Q: What does DFT-r2SCAN give for a tungsten-on-aluminum substitution (W(Al)) in aluminium nitride (total spin moment of 4 μB in the -1 charge state and 5 μB in the -2 charge state) (remark: the carrier changes its orbital on the way; such barriers missed their lab check, and real ones can be far lower)?
A: The classical electron capture barrier at charge -1 from the configuration coordinate diagram is 0.16 eV and the nonradiative electron capture barrier in the Marcus approximation, charge state -1 before capture is 0.13 eV.

Q: What does DD-r2SCAN give for a manganese-on-titanium substitution (Mn(Ti)) in anatase titanium(IV) oxide (total spin moment of 2 μB in the +1 charge state and 3 μB in the 0 charge state) (remark: the same atoms are lower as another defect; the spin is unsure; may be a broken-symmetry spin state; the host also self-traps holes; from an extrapolated curve; such barriers missed their lab check, and real ones can be far lower)?
A: The Eb,p (classical, CC diagram, q = 0 before capture) is 0.02 eV and the non-radiative hole-capture barrier by Marcus theory, starting from charge state 0 is 0.03 eV.

Task: estimate the HISS result for a hafnium-on-silicon substitution paired with oxygen in an interstitial position (Hf(Si)–O(i)) in β-trisilicon tetranitride (total magnetic moment 1 μB for q = -1 and 0 μB for q = -2, metastable configuration at q = -1) (remark: one charge is never the lowest (negative U); from an extrapolated curve; such barriers missed their lab check, and real ones can be far lower).
Answer: Eb,p (classical, CC diagram, q = -2 before capture) 0.62 eV

Q: What does DD-r2SCAN give for a boron-on-gallium substitution paired with a lithium-on-gallium substitution (B(Ga)–Li(Ga)) in gallium mononitride (total magnetic moment 1 μB for q = +1 and 0 μB for q = 0, metastable configuration at q = 0) (remark: the same atoms are lower as another defect; such barriers missed their lab check, and real ones can be far lower)?
A: The classical electron capture barrier at charge +1 from the configuration coordinate diagram is 0.20 eV, the nonradiative electron capture barrier in the Marcus approximation, charge state +1 before capture is 0.09 eV and the non-radiative hole-capture barrier by Marcus theory, starting from charge state 0 is 0.07 eV.

Q: What does DFT-r2SCAN give for a gallium-on-aluminum substitution paired with an oxygen-site vacancy (Ga(Al)–V(O)) in sapphire (aluminium oxide) (total magnetic moment 0 μB for q = +2 and 1 μB for q = +1, metastable configuration at q = +1) (remark: one charge is never the lowest (negative U); such barriers missed their lab check, and real ones can be far lower)?
A: The classical electron capture barrier at charge +2 from the configuration coordinate diagram is 1.77 eV, the nonradiative electron capture barrier in the Marcus approximation, charge state +2 before capture is 1.57 eV, the Eb,p (classical, CC diagram, q = +1 before capture) is 0.25 eV and the non-radiative hole-capture barrier by Marcus theory, starting from charge state +1 is 0.22 eV.

Q: What does DFT-HSE06 give for a germanium-on-silicon substitution paired with sodium in an interstitial position (Ge(Si)–Na(i)) in alpha-quartz silicon(IV) oxide (total magnetic moment 0 μB for q = +1 and 1 μB for q = 0, metastable configuration at q = +1) (remark: one charge is never the lowest (negative U); one vibration describes it poorly; from an extrapolated curve; such barriers missed their lab check, and real ones can be far lower)?
A: The classical electron capture barrier at charge +1 from the configuration coordinate diagram is 0.03 eV, the nonradiative electron capture barrier in the Marcus approximation, charge state +1 before capture is 0.03 eV and the non-radiative hole-capture barrier by Marcus theory, starting from charge state 0 is 0.88 eV.

Task: estimate the HISS result for a cobalt-on-lanthanum substitution (Co(La)) in A-type lanthanum(III) oxide (total spin moment of 5 μB in the +1 charge state and 4 μB in the 0 charge state) (remark: the host also self-traps holes; such barriers missed their lab check, and real ones can be far lower).
Answer: Eb,p (classical, CC diagram, q = 0 before capture) 0.00 eV and non-radiative hole-capture barrier by Marcus theory, starting from charge state 0 0.00 eV

Q: What does HISS give for a tungsten-on-hafnium substitution paired with hydrogen in an interstitial position (W(Hf)–H(i)) in hafnium zirconate (Pc, no. 7) (total magnetic moment 1 μB for q = 0 and 2 μB for q = -1, metastable configuration at q = 0) (remark: such barriers missed their lab check, and real ones can be far lower)?
A: The classical electron capture barrier at charge 0 from the configuration coordinate diagram is 0.16 eV and the nonradiative electron capture barrier in the Marcus approximation, charge state 0 before capture is 0.17 eV.

Q: What does DFT-HSE06 give for a nitrogen-on-oxygen substitution paired with an oxygen-site vacancy (N(O)–V(O)) in monoclinic hafnium dioxide (P2_1/c, no. 14) (O sites: CN = 4 to Hf, d_avg = 2.20 Å, and CN = 4 to Hf, d_avg = 2.20 Å, M = 0 μB (q = -1), 1 μB (q = -2), metastable at q = -2) (remark: the pair isn't bound at some charges; such barriers missed their lab check, and real ones can be far lower)?
A: The classical electron capture barrier at charge -1 from the configuration coordinate diagram is 0.15 eV.

Task: estimate the DD-r2SCAN result for Ge on Si's site next to Zn on Si's site in diamond cubic Si (Fd-3m) (net spin 1 μB at charge -1 and 0 μB at charge -2) (remark: the carrier changes its orbital on the way; such barriers missed their lab check, and real ones can be far lower).
Answer: classical electron capture barrier at charge -1 from the configuration coordinate diagram 0.13 eV, nonradiative electron capture barrier in the Marcus approximation, charge state -1 before capture 0.21 eV and non-radiative hole-capture barrier by Marcus theory, starting from charge state -2 0.49 eV

Q: What does DFT-HSE06 give for a fluorine-on-oxygen substitution (F(O)) in monoclinic zirconium oxide (O site with 3 Zr ligands, mean bond length 2.09 Å, net spin moment 0 μB when the charge is +1 and 1 μB when it is 0) (remark: from an extrapolated curve; such barriers missed their lab check, and real ones can be far lower)?
A: The classical electron capture barrier at charge +1 from the configuration coordinate diagram is 0.07 eV and the nonradiative electron capture barrier in the Marcus approximation, charge state +1 before capture is 0.10 eV.

Q: What does HISS give for a carbon-on-silicon substitution paired with hydrogen in an interstitial position (C(Si)–H(i)) in zinc blende SiGe (ordered compound, not a random alloy, M_tot(q = +1) = 0 μB, M_tot(q = 0) = 1 μB) (remark: the same atoms are lower as another defect; such barriers missed their lab check, and real ones can be far lower)?
A: The Eb,p (classical, CC diagram, q = 0 before capture) is 0.02 eV and the non-radiative hole-capture barrier by Marcus theory, starting from charge state 0 is 0.04 eV.

Q: What does HISS give for a germanium-on-cadmium substitution (Ge(Cd)) in cadmium(II) telluride (total spin moment of 0 μB in the +2 charge state and 1 μB in the +1 charge state) (remark: from an extrapolated curve; such barriers missed their lab check, and real ones can be far lower)?
A: The classical electron capture barrier at charge +2 from the configuration coordinate diagram is 0.34 eV.

Q: What does DFT-r2SCAN give for a phosphorus-on-oxygen substitution (P(O)) in zinc monoxide (total spin moment of 1 μB in the 0 charge state and 0 μB in the -1 charge state) (remark: such barriers missed their lab check, and real ones can be far lower)?
A: The classical electron capture barrier at charge 0 from the configuration coordinate diagram is 0.03 eV, the nonradiative electron capture barrier in the Marcus approximation, charge state 0 before capture is 0.03 eV and the non-radiative hole-capture barrier by Marcus theory, starting from charge state -1 is 0.11 eV.

Q: What does DFT-HSE06 give for interstitial oxygen (O(i)) in cassiterite (tin(IV) oxide) (total spin moment of 1 μB in the +1 charge state and 0 μB in the 0 charge state) (remark: the carrier changes its orbital on the way; from an extrapolated curve; such barriers missed their lab check, and real ones can be far lower)?
A: The Eb,p (classical, CC diagram, q = 0 before capture) is 0.06 eV.

Q: What does DFT-r2SCAN give for a boron antisite on the nitrogen site (B(N)) in cubic boron nitride (total spin moment of 1 μB in the -1 charge state and 0 μB in the -2 charge state) (remark: the carrier changes its orbital on the way; such barriers missed their lab check, and real ones can be far lower)?
A: The classical electron capture barrier at charge -1 from the configuration coordinate diagram is 0.29 eV, the nonradiative electron capture barrier in the Marcus approximation, charge state -1 before capture is 0.32 eV and the non-radiative hole-capture barrier by Marcus theory, starting from charge state -2 is 2.18 eV.